SiO2(101) (α-cristobalite, single SiOH: 4.9 nm⁻²), C atom (in C9H16HfN2; bonded to 2 H and N) of the adsorbed product of the step O-Hf(C5H5)(NMe2)2* + H → O-Hf(C5H5)(NMe2)(NMeCH2)* + H2 (earlier: HfCp(NMe2)3 binds at O-H and loses NMe2 as HNMe2), adsorption density 0.61 nm⁻²
functional: HSE06 ΔSCF on r2SCAN+rVV10 geometries
remark: not checked against measurements; the product may have lower forms; about the mean of a spin-split line
BE(C 1s) − BE(C 1s of C bound to 3 H and one N in gas-phase HfCp(NMe2)3): -0.75 eV